bare Mo(110), reaction Ru(EtCp)(NC4H4) → Ru(EtCp)* + NC4H4* (Ru(EtCp)(NC4H4) = (ethylcyclopentadienyl)(pyrrolyl)ruthenium), 1.12 nm² cell / RPBE//r²SCAN+rVV10 (remark: not checked against measurements) / reaction energy to the adsorbed products relative to the separated reactants (annealed surface): -2.04 eV